compound	space group	system	functional	result	measured
wurtzite CdTe	P6$_3$mc	under uniaxial strain of +1.5% in the [1$\bar{1}$00] direction	GGA-PBE	lowest optical phonon frequency at Γ (imaginary shown as negative) 27.27 cm^-1	-
RhO$_2$	-	2D sheet, strained +1% along both in-plane axes	GGA-PBEsol	lowest optical phonon frequency at Γ (imaginary shown as negative) 452.0 cm^-1	-
NiZnSn2	P-3m1	-	GGA-PBEsol	lowest optical phonon frequency at Γ (imaginary shown as negative) 121.2 cm^-1	-
LiF	-	under uniaxial strain of +1.6% in the [001] direction	GGA-PBEsol	lowest optical phonon frequency at Γ (imaginary shown as negative) 257.8 cm^-1; mean electronic dielectric constant ε$_∞$ 2.081; long-wavelength index of refraction (isotropic average) 1.442; refractive index difference n$_e$ − n$_o$ 0.004	unstrained LiF (Fm-3m): refractive index 1.3943 (single crystal, at 589 nm); unstrained LiF (cubic, Fm-3m): electronic permittivity 1.9
Mg$_4$CuGaO$_6$	P2/m	-	SevenNet-l3i5 (machine-learned potential)	lowest optical phonon frequency at Γ (imaginary shown as negative) 54.60 cm^-1	-
ordered K$_{0.5}$Rb$_{0.5}$Au	Fm$\bar{3}$m	(001) in-plane biaxial strain of -2.4%, no out-of-plane cell relaxation	GGA-PBE	lowest optical phonon frequency at Γ (imaginary shown as negative) 32.76 cm^-1	-
CoVO$_4$	Cmmm	-	MACE-MPA-0 (machine-learned potential)	lowest optical phonon frequency at Γ (imaginary shown as negative) -203.4 cm^-1	-
MgAgZnSb	F$\bar{4}$3m	-	SevenNet-l3i5 (machine-learned potential)	lowest optical phonon frequency at Γ (imaginary shown as negative) 53.13 cm^-1	-
α-NiS	-	[11$\bar{2}$0], [1$\bar{1}$00] shear strain component = +1.2%	CHGNet 0.3.0 (machine-learned potential)	lowest optical phonon frequency at Γ (imaginary shown as negative) -129.1 cm^-1	-
AlN	-	(0001) biaxial strain, ε = -0.8%	DFT-LDA	lowest optical phonon frequency at Γ (imaginary shown as negative) 234.8 cm^-1	-
ordered Ge$_{1.5}$Sn$_{1.5}$C	R3m	-	PET-OMat-S (machine-learned potential)	lowest optical phonon frequency at Γ (imaginary shown as negative) 25.23 cm^-1	-
MgH2	Pnma	-	GGA-PBEsol	lowest optical phonon frequency at Γ (imaginary shown as negative) 132.4 cm^-1; mean electronic dielectric constant ε$_∞$ 5.995; long-wavelength index of refraction (isotropic average) 2.448	MgH2 (P42/mnm): refractive index 1.95 (at 589 nm, middle principal value)